DFT results

DFT-HSE06 gives Mg3Zn5Mo8O33 (Pm, #6) a calculated band gap of 4.58 eV.
DFT-r2SCAN gives the (001) face of CrWGe (I4/mmm, #139) a surface energy of 1.04 J/m².